## (100)-oriented In4GaP2As3 surface (space group C2), 18.7 Å thick layer
HISS results
calculated lowest direct bandgap: 1.720 eV

## BaCaCdAsBi (space group Cmc21)
DFT-HSE06 results
calculated lowest direct bandgap: 0.813 eV

## SiGe (space group Pnnm), (100) surface, 11.1 Å film, hydrogen-capped
DFT-HSE06 results
calculated lowest direct bandgap: 1.843 eV

## TaGaOCl4 (space group C2), isolated sheet, layer number N = 1
DFT (LDA) results
calculated lowest direct bandgap: 2.334 eV

## ZnTiO3 (space group Cmc21), (010) surface, 20.5 Å film
PBEsol+U results
calculated lowest direct bandgap: 3.108 eV
experimental value: bulk ZnTiO3 (R-3): band gap = 3.1 eV

## Ca2AuBi (space group Fm-3m)
HSE12 results
remark: doubtful: the gap is so narrow that the bands may be crossed or inverted
calculated lowest direct bandgap: 0.040 eV

## SnH2F2 (space group P2_1), isolated sheet, layer number N = 1
HSEsol results
calculated lowest direct bandgap: 5.772 eV

## Na4InBr5, (100)-oriented film, film thickness ~14 Å, {310}-oriented with respect to the parent cubic axes, K in place of the outermost Na
DFT-HSE06 results
calculated lowest direct bandgap: 2.931 eV

## (100)-oriented AlBN2 surface (space group P-4m2), 9.8 Å thick layer
DFT-r2SCAN results
calculated lowest direct bandgap: 2.916 eV

## Ba2GeO2S2 (space group P21/m)
r²SCAN+D3(BJ) results
calculated lowest direct bandgap: 3.253 eV

## (110)-oriented CuSnSbSe3 surface (space group P2_1/m), 10.7 Å thick layer
HISS results
calculated lowest direct bandgap: 1.502 eV

## (010)-oriented CsRbPb2Bi2 surface (space group Imm2), 10.5 Å thick layer
DFT-HSE06 results
calculated lowest direct bandgap: 0.805 eV